Calculated properties

Q: What does PBEsol + SOC give for Ni3Sn in P63/mmc?
A: The maximum phonon energy is 34 meV.

Task: estimate the DFT-r2SCAN result for tetragonal Sc2HfAl9 in P4/mmm.
Answer: maximum phonon energy 44 meV